Computed values

[transition-state theory on rev-vdW-DF2//r²SCAN+rVV10] Ge(100)-(2×1) with 0.5 ML OH and 0.5 ML H, one of each per dimer, every OH on the same side of the dimer row, reaction O-H* + SiH3(NiPr2) → O-SiH3* + HNiPr2 (first ligand exchange), 1.28 nm² cell (remark: r2SCAN+rVV10 missed its lab check on barriers; a higher saddle may lie on the way): base-10 logarithm of the rate constant (s⁻¹) at 100 °C, with the adsorbed state as the initial state = 6.1, base-10 logarithm of the rate constant (s⁻¹) at 200 °C, with the adsorbed state as the initial state = 7.4, base-10 logarithm of the rate constant (s⁻¹) at 300 °C, with the adsorbed state as the initial state = 8.2, base-10 logarithm of the rate constant (s⁻¹) at 400 °C, with the adsorbed state as the initial state = 8.7
[transition-state theory on r²SCAN+rVV10] AlN(0001), with OH on three in four of the top Al atoms and H2O on the rest, etch step *Al + *OH + HF(g) + H2O(g) → *Al-F + H2O(g) + H2O(g) (HF turning OH into H2O, with H2O as the proton's relay), 1.00 nm² cell (remark: not checked against measurements; a lower path may exist; other bonds change too; the polar slab has an unscreened field; the products lie above the transition state; the surface is metastable, as it has a lower form): log10 of the rate constant of crossing the barrier in s⁻¹ (from an intermediate, 25 °C) = 1.4, log10 of the rate constant of crossing the barrier in s⁻¹ (from an intermediate, 250 °C) = 6.5, log10 of the rate constant of crossing the barrier in s⁻¹ (from an intermediate, 600 °C) = 9.3
[transition-state theory on r²SCAN+rVV10] Ru(0001) with 6.0 Cl per nm² on its terrace, etch step *RuO3 + *Cl → RuO3Cl(g) (the Ru is an adatom, and takes Cl from the terrace), 1.01 nm² cell (remark: not checked against measurements; a higher saddle may lie on the way; the products lie above the transition state; the saddle may be that of another motion): base-10 logarithm of the rate constant over the barrier, in s⁻¹, at 25 °C = -3.6, base-10 logarithm of the rate constant over the barrier, in s⁻¹, at 250 °C = 3.6, base-10 logarithm of the rate constant over the barrier, in s⁻¹, at 600 °C = 7.4
[transition-state theory on HSE06-D3(BJ)//r²SCAN+rVV10] H-covered Si(001)-2×1, reaction BCl3(g) + H* → BCl2* + HCl(g) (exchange with a surface group; the two bonds swap partners) at a surface Si atom, 2.36 nm² cell (remark: not checked against measurements): base-10 logarithm of the rate constant (s⁻¹) at 800 °C, with the adsorbed state as the initial state = 5.8, base-10 logarithm of the rate constant (s⁻¹) at 1000 °C, with the adsorbed state as the initial state = 6.8
[transition-state theory on RPBE//r²SCAN+rVV10] otherwise H-covered Si(001) with a (2×1) reconstruction, reaction SiCl3* + H* → SiCl2* + HCl(g) (elimination from an adsorbed fragment; the group's Cl leaves with the other site's H, and its Si atom bonds to that site) at neighbouring atoms of two dimers in one row (Ge-SiCl3 and Ge-H), 2.36 nm² cell (remark: not checked against measurements): log k (base 10, s⁻¹), 400 °C = -4.3, log k (base 10, s⁻¹), 600 °C = -0.1, log k (base 10, s⁻¹), 800 °C = 2.5, log k (base 10, s⁻¹), 1000 °C = 4.3
[transition-state theory on r²SCAN+rVV10] hydroxylated HfO₂ (monoclinic) (001), 7.6 bridging OH/nm^2, reaction O-H* + O-Hf(NEtMe)3* → (O)2Hf(NEtMe)2* + HNEtMe (later ligand exchange; following O-H* + Hf(NEtMe)4 → O-Hf(NEtMe)3* + HNEtMe; the grafted Hf is bonded to two O and one OH of the surface), 1.06 nm² cell (remark: this method missed its lab check on barriers): log k (base 10, s⁻¹), 100 °C = 7.5, log k (base 10, s⁻¹), 200 °C = 8.6, log k (base 10, s⁻¹), 300 °C = 9.3, log k (base 10, s⁻¹), 400 °C = 9.9
[transition-state theory on ωB97M-V//r²SCAN+rVV10] hydroxylated bixbyite Y2O3(111), with 3.1 bridging OH per nm², reaction O-H* + HfCl4 → O-HfCl3* + HCl (first ligand exchange), 1.94 nm² cell (remark: r2SCAN+rVV10 missed its lab check on barriers; a barrierless path may exist; a lower path may exist; the products lie above the transition state; the saddle may be that of another motion): base-10 logarithm of the rate constant (s⁻¹) at 100 °C, with the adsorbed state as the initial state = -7.5, base-10 logarithm of the rate constant (s⁻¹) at 200 °C, with the adsorbed state as the initial state = -3.0, base-10 logarithm of the rate constant (s⁻¹) at 300 °C, with the adsorbed state as the initial state = 0.0, base-10 logarithm of the rate constant (s⁻¹) at 400 °C, with the adsorbed state as the initial state = 2.0
[transition-state theory on HSE06-D3(BJ)//r²SCAN+rVV10] otherwise H-covered 4H-SiC(000-1) with bilayer steps, reaction CH3* + H* → CH2* + H2(g) (elimination from an adsorbed fragment; the group's H leaves with the other site's H, and its C atom bonds to that site) at an atom of a step's edge and a top atom bonded to it (Si-CH3 and C-H), 2.62 nm² cell (remark: not checked against measurements): log k (base 10, s⁻¹), 1100 °C = -1.7, log k (base 10, s⁻¹), 1350 °C = 0.9, log k (base 10, s⁻¹), 1600 °C = 2.8
[transition-state theory on RPBE//r²SCAN+rVV10] hydrogen-terminated Si(001)-2×1 surface with one antimony atom on the nearest equivalent top-layer site that is not bonded to the reacting site, reaction H* + H* → H2(g) (recombinative desorption) at neighbouring atoms of two dimers in one row (Si-H and Si-H), no H on Sb, 2.36 nm² cell (remark: r2SCAN+rVV10 missed its lab check on barriers): log k (base 10, s⁻¹), 400 °C = -1.6, log k (base 10, s⁻¹), 600 °C = 2.0, log k (base 10, s⁻¹), 800 °C = 4.3, log k (base 10, s⁻¹), 1000 °C = 5.9
[transition-state theory on RPBE//r²SCAN+rVV10] fluorinated wurtzite ZnO(101̄0) with 11.9 F/nm², ligand transfer F* + AlCl(CH3)2 → CH3* + AlFCl(CH3), which hands CH3 to a top Zn atom (originally bonded to 4 F and 1 O), 1.34 nm² cell (remark: r2SCAN+rVV10 missed its lab check on barriers; a higher saddle may lie on the way; a lower path may exist; the products lie above the transition state; the surface is metastable, as it has a lower form): base-10 logarithm of the forward rate constant in s⁻¹ at 150 °C, with the adsorbed state as the initial state = 1.3, base-10 logarithm of the forward rate constant in s⁻¹ at 250 °C, with the adsorbed state as the initial state = 3.5, base-10 logarithm of the forward rate constant in s⁻¹ at 350 °C, with the adsorbed state as the initial state = 5.0
[transition-state theory on rev-vdW-DF2//r²SCAN+rVV10] β-Si₃N₄(0001) with a mixed termination of 6.0 NH₂ nm⁻² and 6.0 NH nm⁻², etch step (*N)2SiF2 + HF(g) + iPrOH(g) → (*N)SiF3 + *NH + CH3(CH(CH3)(OH))(g) (HF breaking the Si-N back bond, with iPrOH as the proton's relay; once the site has reacted with 1 HF; the site also has a dative bond to *NH2), 1.50 nm² cell (remark: r2SCAN+rVV10 missed its lab check on barriers; a lower adsorbed state, with the proton already passed, may exist; a lower path may exist): log10 of the forward rate constant (s⁻¹) at 25 °C, starting from the adsorbed reactant = -10.6, log10 of the forward rate constant (s⁻¹) at 250 °C, starting from the adsorbed reactant = -0.7, log10 of the forward rate constant (s⁻¹) at 600 °C, starting from the adsorbed reactant = 4.6
[transition-state theory on HSE06-D3(BJ)//r²SCAN+rVV10] hydroxylated α-Al₂O₃(0001) with 15.3 bridging OH/nm², reaction O-H* + O-AlMe(OiPr)* → (O)2Al(OiPr)* + CH4 (later ligand exchange; following O-H* + AlMe2(OiPr) → O-AlMe(OiPr)* + CH4; the grafted Al is bonded to one O and one OH of the surface), 1.37 nm² cell (remark: r2SCAN+rVV10 missed its lab check on barriers): log k (base 10, s⁻¹), 100 °C = 0.3, log k (base 10, s⁻¹), 200 °C = 3.0, log k (base 10, s⁻¹), 300 °C = 4.8, log k (base 10, s⁻¹), 400 °C = 6.0
[transition-state theory on HSE06-D3(BJ)//r²SCAN+rVV10] amorphous SiO₂ surface bearing 4.1 OH groups per nm², reaction O-H* + SiMe3Cl → O-SiMe3* + HCl (first ligand exchange), 1.45 nm² cell (remark: r2SCAN+rVV10 missed its lab check on barriers; one patch of a glass that a learned potential made; the reference surface relaxed to a lower form): base-10 logarithm of the rate constant (s⁻¹) at 400 °C, with the adsorbed state as the initial state = 0.7
[transition-state theory on ωB97M-V//r²SCAN+rVV10] clean In₂O₃(111) slab with the bixbyite structure, ligand transfer O* + NbF5 → O-NbF4* + F*, which hands F to a top In atom (originally bonded to 5 O), 1.78 nm² cell (remark: not checked against measurements; a higher saddle may lie on the way): base-10 logarithm of the forward rate constant in s⁻¹ at 150 °C, with the adsorbed state as the initial state = 0.0, base-10 logarithm of the forward rate constant in s⁻¹ at 250 °C, with the adsorbed state as the initial state = 2.4, base-10 logarithm of the forward rate constant in s⁻¹ at 350 °C, with the adsorbed state as the initial state = 4.0
[transition-state theory on RPBE//r²SCAN+rVV10] Mo(110) with a terrace Br density of 0.9 per nm², etch step *Mo + *Br → MoBr(g) (the Mo is an adatom, and takes Br from the terrace), 1.12 nm² cell (remark: not checked against measurements; a higher saddle may lie on the way; a lower path may exist; the products lie above the transition state): base-10 logarithm of the rate constant over the barrier, in s⁻¹, at 25 °C = 4.4, base-10 logarithm of the rate constant over the barrier, in s⁻¹, at 250 °C = 7.9, base-10 logarithm of the rate constant over the barrier, in s⁻¹, at 600 °C = 9.8
[transition-state theory on rev-vdW-DF2//r²SCAN+rVV10] bare Rh(111), reaction F* + H* → HF (ligand's removal by adsorbed hydrogen; following HF → F* + H*), 0.99 nm² cell (remark: not checked against measurements; its electronic state is in doubt; r2SCAN+rVV10's magnetism here may be an artefact): log k (base 10, s⁻¹), 100 °C = 3.9, log k (base 10, s⁻¹), 200 °C = 5.9, log k (base 10, s⁻¹), 300 °C = 7.3, log k (base 10, s⁻¹), 400 °C = 8.2
[transition-state theory on r²SCAN+rVV10] adsorbate-free GaAs(001)-β2(2×4), reaction AsH3(g) → AsH2* + H* (dissociative adsorption) at the two atoms of one dimer (bare As and bare As), the dimer is a top one, 2.55 nm² cell (remark: this method missed its lab check on barriers; a higher saddle may lie on the way; the adsorbed state is at another site): base-10 logarithm of the rate constant (s⁻¹) at 400 °C, with the adsorbed state as the initial state = -3.7, base-10 logarithm of the rate constant (s⁻¹) at 550 °C, with the adsorbed state as the initial state = -0.6, base-10 logarithm of the rate constant (s⁻¹) at 700 °C, with the adsorbed state as the initial state = 1.6
[transition-state theory on HSE06-D3(BJ)//r²SCAN+rVV10] H-passivated Si(001)-(2×1) with −3.0% biaxial in-plane strain, reaction Sn (second layer) + Si (top layer) → Sn (top layer) + Si (second layer) (direct exchange between the top two layers; the two bonded atoms swap places directly, with no adatom or vacancy to help), 2.22 nm² cell (remark: not checked against measurements): log k (base 10, s⁻¹), 400 °C = -4.6, log k (base 10, s⁻¹), 600 °C = -0.4, log k (base 10, s⁻¹), 800 °C = 2.3, log k (base 10, s⁻¹), 1000 °C = 4.1
[transition-state theory on HSE06-D3(BJ)//r²SCAN+rVV10] otherwise H-covered Si(001)-2×1, with one Ga atom just under the site, reaction SiHCl3(g) → SiHCl2* + Cl* (dissociative adsorption) at the two atoms of one dimer (bare Si and bare Si), 2.36 nm² cell (remark: r2SCAN+rVV10 missed its lab check on barriers): base-10 logarithm of the rate constant (s⁻¹) at 800 °C, with the adsorbed state as the initial state = 9.6, base-10 logarithm of the rate constant (s⁻¹) at 1000 °C, with the adsorbed state as the initial state = 10.0
[transition-state theory on RPBE//r²SCAN+rVV10] clean germanium-terminated silicon (001) surface, 2×1, reaction Sb (second layer) + Ge (top layer) → Sb (top layer) + Ge (second layer) (direct exchange between the top two layers; the two bonded atoms swap places directly, with no adatom or vacancy to help), 2.36 nm² cell (remark: not checked against measurements; its electronic state is in doubt): log k (base 10, s⁻¹), 400 °C = 7.7, log k (base 10, s⁻¹), 600 °C = 9.0, log k (base 10, s⁻¹), 800 °C = 9.9, log k (base 10, s⁻¹), 1000 °C = 10.4
[transition-state theory on rev-vdW-DF2//r²SCAN+rVV10] Al(111) with 5.4 Cl per nm² on its terrace, etch step *AlCl2 + *Cl → AlCl3(g) (the Al is an adatom, and takes Cl from the terrace), 1.10 nm² cell (remark: not checked against measurements; the products lie above the transition state): base-10 logarithm of the rate constant over the barrier, in s⁻¹, at 25 °C = 10.6, base-10 logarithm of the rate constant over the barrier, in s⁻¹, at 250 °C = 11.4, base-10 logarithm of the rate constant over the barrier, in s⁻¹, at 600 °C = 11.8
[transition-state theory on ωB97M-V//r²SCAN+rVV10] amorphous AlOF, ligand transfer F* + SiCl2(CH3)2 → Cl* + SiFCl(CH3)2, which hands Cl to a top Al atom (originally bonded to 4 F and 2 O), 1.39 nm² cell (remark: r2SCAN+rVV10 missed its lab check on barriers; a higher saddle may lie on the way; one site of one small amorphous model; the barrier may be largely the molecule's release from another site; the starting site has a lower form): base-10 logarithm of the forward rate constant in s⁻¹ at 150 °C, with the adsorbed state as the initial state = -1.7, base-10 logarithm of the forward rate constant in s⁻¹ at 250 °C, with the adsorbed state as the initial state = 1.0, base-10 logarithm of the forward rate constant in s⁻¹ at 350 °C, with the adsorbed state as the initial state = 2.8
[transition-state theory on r²SCAN+rVV10] clean germanium-terminated silicon (001) surface, 2×1, reaction In (second layer) + Ge (top layer) → In (top layer) + Ge (second layer) (direct exchange between the top two layers; the two bonded atoms swap places directly, with no adatom or vacancy to help), 2.36 nm² cell (remark: not checked against measurements): log k (base 10, s⁻¹), 400 °C = 7.1, log k (base 10, s⁻¹), 600 °C = 8.4, log k (base 10, s⁻¹), 800 °C = 9.3, log k (base 10, s⁻¹), 1000 °C = 9.8
[transition-state theory on rev-vdW-DF2//r²SCAN+rVV10] clean Si(001)-2x1 with its in-plane lattice constant changed by −1.5%, reaction Bi (second layer) + Si (top layer) → Bi (top layer) + Si (second layer) (direct exchange between the top two layers; the two bonded atoms swap places directly, with no adatom or vacancy to help), 2.29 nm² cell (remark: not checked against measurements): decadic logarithm of the kinetic constant in 1/s for an intermediate crossing the barrier at 400 °C = 9.9, decadic logarithm of the kinetic constant in 1/s for an intermediate crossing the barrier at 600 °C = 10.7, decadic logarithm of the kinetic constant in 1/s for an intermediate crossing the barrier at 800 °C = 11.2, decadic logarithm of the kinetic constant in 1/s for an intermediate crossing the barrier at 1000 °C = 11.5